First-principles data

* C15 NbCo2 in Fd-3m, La substituting for Nb, 1 in 8: PBEsol substitution energy E_sub 1.4 eV
* Ni5GaSe8 in I-4m2, N dopant on a Se site (N_{Se}) (next to 1 Ga and 3 Ni), site fraction 1/16: r²SCAN substitution energy E_sub 2.1 eV
* Pd5Se2 in P-1, S dopant on a Se site (S_{Se}), site fraction 1/8: PET-MAD-S 1.6 (machine-learned potential) substitution energy E_sub -0.2 eV
* CsRbCd2Sb2 in P4mm, Te dopant on a Sb site (Te_{Sb}) (site 1 of 2), site fraction 1/8: PBEsol substitution energy E_sub -0.7 eV
* YPt2B in P3212, Pd dopant on a Pt site (Pd_{Pt}), site fraction 1/18: LDA (remark: doubtful: it includes the strain energy of another functional's geometry) substitution energy E_sub 0.5 eV
* BaMg2P2 in I4/mmm, Te dopant on a P site (Te_{P}), site fraction 1/18: r²SCAN (remark: doubtful) substitution energy E_sub 0.4 eV
* La2ScRh4Ge3 in C222, Ga dopant on a Ge site (Ga_{Ge}) (8-fold site), site fraction 1/9: r²SCAN substitution energy E_sub 0.3 eV
* inverse spinel NiFe2O4 in Imma, Cu substituting for Ni, 1 in 4: r²SCAN (remark: doubtful) substitution energy E_sub 1.1 eV
* TaNb2Mo5 in I4/mmm, Hf dopant on a Nb site (Hf_{Nb}), site fraction 1/8: HSE06 substitution energy E_sub 0.6 eV
* Si2N2O in Cmc21, Ir substituting for Si, 1 in 24: SevenNet-0 (machine-learned potential) substitution energy E_sub 7.3 eV
* ZrSn2Se6 in P-3m1, Sb substituting for Se (site 3 of 3), 1 in 24: rVV10 substitution energy E_sub 1.3 eV
* open-framework silicon (Si24) in Cmcm, substitutional vanadium dopant (site 2 of 3), site fraction 1/36: PBEsol substitution energy E_sub 3.0 eV
* Y5Ni2Te in Fmmm, Br dopant on a Te site (Br_{Te}), site fraction 1/4: SOGGA substitution energy E_sub 0.9 eV
* HfTiInN in P-3m1, Zr dopant on a Ti site (Zr_{Ti}), site fraction 1/8: MACE-MPA-0 (machine-learned potential) substitution energy E_sub 0.1 eV
* Pt5AlSi in P4/mmm, Zn dopant on an Al site (Zn_{Al}), site fraction 1/4: r2SCAN+SOC (remark: doubtful) substitution energy E_sub 1.5 eV
* RaFAt in P4/nmm, O dopant on a F site (O_{F}), site fraction 1/8: PBEsol substitution energy E_sub 3.5 eV
* CuSn2As3 in Cc, Si dopant on an As site (Si_{As}) (site 2 of 3), site fraction 1/18: LDA (remark: doubtful: it includes the strain energy of another functional's geometry) substitution energy E_sub 0.5 eV
* Ti3NbGe5Si3 in P2, Bi dopant on a Ge site (Bi_{Ge}) (next to 4 Ge, 1 Nb, 5 Si and 4 Ti), site fraction 1/15: r²SCAN substitution energy E_sub 1.9 eV
* ScIn3GaN5 in Imm2, Al dopant on an In site (Al_{In}) (site 1 of 3), site fraction 1/15: PBEsol substitution energy E_sub -2.7 eV
* Sc4Ru2GaSn in R-3m, As dopant on a Sn site (As_{Sn}), site fraction 1/4: r2SCAN+SOC substitution energy E_sub -0.8 eV
* RhPd6Ni in P4/mmm, Cu dopant on a Rh site (Cu_{Rh}), site fraction 1/4: r²SCAN (remark: doubtful) substitution energy E_sub -0.5 eV
* MoAl5 in R-3c, Hg dopant on an Al site (Hg_{Al}) (next to 9 Al and 3 Mo), site fraction 1/40: GAM substitution energy E_sub 2.2 eV
* AuAgF6 in P312, Cd dopant on an Ag site (Cd_{Ag}), site fraction 1/6: MACE-MPA-0 (machine-learned potential) substitution energy E_sub -2.8 eV
* tetragonal scheelite BVO in I41/a, Hf dopant on a vanadium site (Hf_{V}), site fraction 1/4: PBEsol substitution energy E_sub -0.6 eV